We ran HSE06 on ZrRb2I3Br3 (space group No. 160) (superlattice with 1/1 periodicity) (remark: doubtful) and found that its CBM effective mass is 1.43 m_e.
When ZnS (F-43m) is measured, the electron mass is 0.3 m_e (zincblende, 298 K). When zinc-blende ZnS (space group F-43m) is calculated with r²SCAN+D3(BJ), the CBM effective mass is 0.20 m_e.